First-principles data

Task: estimate the r²SCAN result for the point defect Pd_Si in 3C-SiC (charge +2).
Answer: Pd self-force constant (same in all directions) 16.3 eV/Å²